With PBEsol+D3, we obtain for Na2SiO3 in Cmc21 (+1.2% biaxial strain in the (010) plane) a strain-induced change in total energy of 1.226 meV per atom and an average in-plane normal stress (+ tensile, − compressive) of 1.262 GPa.
Calculations on Na6SiWO8 in P2, #3 ((100) in-plane biaxial strain of +1%) with DFT (PBEsol) yield a strain-induced change in total energy of 0.957 meV per atom and an average in-plane normal stress (+ tensile, − compressive) of 1.294 GPa.
Calculations on YSc2Al2N5 in R3m, #160 ((10-10) in-plane biaxial strain of -0.75%) with MACE-MPA-0+D3(BJ) (machine-learned potential) yield a strain-induced change in total energy of 1.589 meV per atom and an average in-plane normal stress (+ tensile, − compressive) of -3.251 GPa.
With GFN1-xTB (tight binding), we obtain for ordered Sn0.125Si0.375Ge0.5 in P-4m2, #115 (under uniaxial strain of +1.6% in the [001] direction, other dimensions fixed) a strain-induced change in total energy of 1.985 meV per atom and a uniaxial tensile stress (negative in compression) of 1.622 GPa.
With PET-OMAD-S+D3(BJ) (machine-learned potential), we obtain for ordered In0.5Al0.5N in Cm, #8 (uniaxial [010] strain of +2.4%) a strain-induced change in total energy of 4.503 meV per atom and a uniaxial tensile stress (negative in compression) of 4.778 GPa.
Calculations on ordered Ge0.625Si0.375 in P3m1, #156 (under uniaxial strain of -2.4% in the [11-20] direction, other dimensions fixed) with GFN1-xTB (tight binding) yield a strain-induced change in total energy of 5.913 meV per atom and a uniaxial tensile stress (negative in compression) of -3.395 GPa.
Calculations on alpha-lithium metaaluminate (uniaxial [1-100] strain of +0.8%) with CHGNet 0.3.0+D3(BJ) (machine-learned potential) yield a strain-induced change in total energy of 0.506 meV per atom and a uniaxial tensile stress (negative in compression) of 2.475 GPa.
With DFT (PBE), we obtain for 2H-germanium ((0001) in-plane biaxial strain of +1.5%) a strain-induced change in total energy of 4.399 meV per atom and an average in-plane normal stress (+ tensile, − compressive) of 2.027 GPa.
With PET-OMat-S (machine-learned potential), we obtain for WNi in P4/mmm, #123 ((001) in-plane biaxial strain of -2.4%) a strain-induced change in total energy of 13.09 meV per atom and an average in-plane normal stress (+ tensile, − compressive) of -5.787 GPa.
With PET-MAD-S 1.6 (machine-learned potential), we obtain for Ti3PdSi4 in Pm, #6 ((001) in-plane biaxial strain of -2%) a strain-induced change in total energy of 8.379 meV per atom and an average in-plane normal stress (+ tensile, − compressive) of -4.593 GPa.
Calculations on In2AlAsSb2 in P3m1, #156 ((0001) in-plane biaxial strain of +3%) with PET-OMat-S (machine-learned potential) yield a strain-induced change in total energy of 15.89 meV per atom and an average in-plane normal stress (+ tensile, − compressive) of 2.545 GPa.
With PET-OMat-S (machine-learned potential), we obtain for AgAu2N in P4/mmm, #123 (+1% biaxial (001) strain at constant perpendicular cell length) a strain-induced change in total energy of 3.044 meV per atom and an average in-plane normal stress (+ tensile, − compressive) of 2.343 GPa.